{"compound": "Zr3Pd2Ni2Bi2P2", "space_group": "Pm", "method": "PET-OMat-S (machine-learned potential)", "remark": "without LO-TO splitting", "highest Γ-point phonon frequency [cm⁻¹]": 353}
{"compound": "Li2NbVS4", "space_group": "P-6m2", "method": "DFT-PBEsol", "remark": "doubtful; without LO-TO splitting", "highest Γ-point phonon frequency [cm⁻¹]": 460}